Q: What does DFT (r2SCAN) give for a (1 1 0)-oriented surface of RuNiSi2 in P4/mmm, No. 123 (8.2 Å film)?
A: The work function is 4.74 eV.

Q: What does DFT (r2SCAN) give for a (3 1 1)-oriented surface of antifluorite diberyllium boride (11.0 Å film)?
A: The average DOS within approximately ±0.2 eV of the Fermi level is 0.296 states/eV per atom.